Calculations on In$_{4}$SnTe$_{8}$ (R3m) with HSEsol yield a computed electronic band gap of 0.0 eV.